Task: estimate the r²SCAN+rVV10 result for CuAlP2S6 in R3.
Answer: ρ_calc 2.90 g/cm^3, decomposition energy ΔE_d (compound minus competing phases) 3 meV per atom and cohesive energy 3.89 eV/atom

Task: estimate the r²SCAN+rVV10 result for Ga15MoSe40 in P1.
Answer: ρ_calc 4.97 g/cm^3, decomposition energy ΔE_d (compound minus competing phases) 71 meV per atom and cohesive energy 3.28 eV/atom

Task: estimate the r²SCAN+U+rVV10 result for NiSnCl6 in P-31c.
Answer: ρ_calc 3.39 g/cm^3 and decomposition energy ΔE_d (compound minus competing phases) -33 meV per atom

Q: What does r²SCAN+rVV10 give for Ag24RhP7Te32 in P1?
A: The ρ_calc is 6.31 g/cm^3, the decomposition energy ΔE_d (compound minus competing phases) is 120 meV per atom and the cohesive energy is 2.89 eV/atom.